DFT results

Task: estimate the r²SCAN result for a (110) slab of Ru-Pt-Co-Al compound Ru2PtCoAl2 [No. 99] (film thickness 6.2 Å).
Answer: net moment 0.60 μB/atom

Q: What does PBE give for a (11-20) slab of L11 CuNi (film thickness 6.3 Å)?
A: The net moment is 0.22 μB/atom.

Task: estimate the PBEsol result for a (010) slab of iron nickel boride (FeNiB) [No. 46] (film thickness 5.0 Å).
Answer: net moment 0.85 μB/atom

Q: What does PBE+D3(BJ) give for an atomically thin sheet of vanadium niobium sulfide (VNbS4) [No. 6] (number of layers: 2)?
A: The net moment is 0.27 μB/atom.

Task: estimate the PBE+D3(BJ) result for an atomically thin sheet of 1T-vanadium ditelluride [No. 164] (number of layers: 5).
Answer: net moment 0.23 μB/atom

Task: estimate the r²SCAN result for B2 FeCo.
Answer: net moment 2.37 μB/atom
When it is measured, the saturation moment per atom is 2.35 μB (CuZn type, 0 K, ordered state).

Task: estimate the WC result for a (010)-oriented film of iron monoboride (approx. thickness 7 Å, Co instead of the outermost Fe).
Answer: net moment 0.41 μB/atom

Task: estimate the HSE06 result for a (0001) slab of nickel(III) oxide [No. 167] (film thickness 8.8 Å).
Answer: net moment 0.40 μB/atom

Task: estimate the PBEsol result for β-cobalt.
Answer: net moment 1.63 μB/atom
Experimentally, it has a saturation moment per atom of 1.7 μB (fcc, bulk phase value).

Q: What does BLYP give for the (110) surface of Mn2CoNi [P4/mmm] (8.1 Å film)?
A: The net moment is 2.05 μB/atom.

Q: What does PBEsol give for awaruite (Ni3Fe)?
A: The net moment is 1.16 μB/atom.
When Ni3Fe (Pm-3m) is measured, the saturation moment per atom is 1.22 μB (single crystal, 300 K, atomically ordered, volume magnetization).

Task: estimate the WC result for a sheet of CuNi2I6 [C2/m] (2 layers) (remark: not the ground state).
Answer: net moment 0.39 μB/atom